Computed values

compound	symmetry	case	functional	remark	result
diffusion of the Si vacancy along the coincidence interface of C54 TiSi2(001) with Ru(0001)	-	matched at 1:3 surface cells, rotated by 29.9°, Ru strained by 2% and 1.4%, with a the shortest axis and c the longest	DFT (r2SCAN)	this method missed its lab check; an idealized interface	ΔEm ([110]) 0.47 eV; migration barrier in the plane, perpendicular to [110] 0.47 eV; lowest-direction migration energy relative to bulk 0.08 eV; migration barrier in the easiest direction minus the bulk's, plus the segregation energy -0.51 eV
rhodium	Fm-3m	Rh-site Ag at the (111) ISF	RPBE on r2SCAN geometries	not checked against measurements	segregation energy at the site closest to the fault plane (negative = bound) -0.095 eV
rock-salt magnesium oxide	-	Sc_{Mg} center, lowest-energy configuration for each charge state	DFT (r2SCAN)	not checked against measurements	trace of the relaxation volume tensor for q = +1, EF at the VBM 4.7 Å^3; relaxation volume ΔV_rel of the +1 charge state, Fermi energy at the conduction band edge 14.5 Å^3; dΔE_f/dε for (001) in-plane biaxial strain (positive in tension), q = +1, εF = 0 at the VBM -67 meV/%; linear coefficient of E_f(ε) for uniaxial stress in the [110] direction, ε > 0 in tension, charge state +1, εF at the VBM -32 meV/%
amorphous indium gallium zinc oxide with an atomic ratio of In:Ga:Zn = 1:1:2	-	O atom (bonded to 2 In and 1 Ga; to 2 In, 1 Ga and 1 Zn without the defect; 3.10 Å from the defect) at an O vacancy holding two H (charge +2; as one H on metal and a hydroxyl; the missing O was bonded to 1 In and 3 Zn; nearest metals Zn at 2.0 Å, Zn at 2.0 Å, In at 2.1 Å, Zn at 2.4 Å and Zn at 3.6 Å)	DFT (r2SCAN)	such values missed their lab check; a learned potential made the glass	¹⁷O C_Q 5.20 MHz; asymmetry parameter η of the electric field gradient tensor 0.41